We ran WC on BaLuAgSe$_{3}$ (Cmcm, No. 63) and found that its formation energy per atom is -1.60 eV/atom.
We ran r2SCAN+rVV10 on ZrNi2Cu (I-4m2) and found that its formation energy per atom is -0.30 eV/atom.
When HfSnSSe3 (P3m1) is calculated with PET-OMat-S+D3(BJ) (machine-learned potential), the formation energy per atom is -0.89 eV/atom.
When Ba$_{2}$Ag (I4/mcm, No. 140) is calculated with optB88-vdW (remark: doubtful: it includes the strain energy of another functional's geometry), the formation energy per atom is -0.21 eV/atom.
We ran HSE06 on ScPdIn$_{5}$ (P4/mmm, No. 123) and found that its formation energy per atom is -0.44 eV/atom.
We ran BLYP+D3(BJ) on MgHg4S5 (I-4m2) and found that its formation energy per atom is -0.80 eV/atom.
When Ti$_{2}$As (P4/nmm, No. 129) is calculated with mBEEF, the formation energy per atom is -0.89 eV/atom.
When ordered Rb$_{0.5}$Na$_{0.5}$ZnP (P4mm, No. 99) is calculated with r2SCAN+D4, the formation energy per atom is -0.48 eV/atom.
When P$_{2}$OS$_{2}$ (Cmc2$_{1}$, No. 36) is calculated with r2SCAN+D3(BJ), the formation energy per atom is -0.50 eV/atom.
When In$_{2}$B$_{2}$P$_{3}$Sb (R3m, No. 160) is calculated with PET-OMAD-S (machine-learned potential), the formation energy per atom is 0.13 eV/atom.
We ran PET-OMat-S (machine-learned potential) on WCoCuAl (P4mm) and found that its formation energy per atom is 0.04 eV/atom.
When Hf$_{2}$In$_{2}$N (R$\bar{3}$m, No. 166) is calculated with PBEsol, the formation energy per atom is -0.88 eV/atom.
We ran HSE06 on MgIn$_{2}$Te$_{4}$ (P$\bar{4}$2m, No. 111) and found that its formation energy per atom is -0.62 eV/atom.
When KBe$_{4}$As$_{3}$ (P4/mmm, No. 123) is calculated with PBEsol, the formation energy per atom is -0.25 eV/atom.
We ran SevenNet-l3i5 (machine-learned potential) on SrAu$_{2}$O$_{2}$ (I4$_{1}$/amd, No. 141) and found that its formation energy per atom is -1.14 eV/atom.
We ran r2SCAN on V$_{2}$Pt$_{3}$ (I4/mmm, No. 139) and found that its formation energy per atom is -0.60 eV/atom.
When ScRhNiHg (F-43m) is calculated with r2SCAN, the formation energy per atom is -0.41 eV/atom.
When ZnAl$_{2}$SiO$_{6}$ (R3, No. 146) is calculated with r2SCAN, the formation energy per atom is -2.82 eV/atom.
When HfZr$_{4}$Ag (P4/mmm, No. 123) is calculated with LAK (remark: doubtful: it includes the strain energy of another functional's geometry), the formation energy per atom is 0.07 eV/atom.
We ran HSE06 on ordered Cd$_{0.5}$Hg$_{0.5}$Se$_{0.75}$S$_{0.25}$ (C2, No. 5) and found that its formation energy per atom is -0.53 eV/atom.
When AlInGaBAs$_{4}$ (Pm, No. 6) is calculated with r2SCAN+rVV10, the formation energy per atom is -0.22 eV/atom.
We ran r2SCAN on AgZnAlTe$_{3}$ (Cm, No. 8) and found that its formation energy per atom is -0.46 eV/atom.
When ordered Si$_{0.125}$Ge$_{0.875}$ (Pmm2, No. 25) is calculated with rSCAN (remark: doubtful: it includes the strain energy of another functional's geometry), the formation energy per atom is 0.01 eV/atom.
When CaCr2As2 (P-3m1) is calculated with PET-OMat-S (machine-learned potential) (remark: not the ground state), the formation energy per atom is -0.35 eV/atom.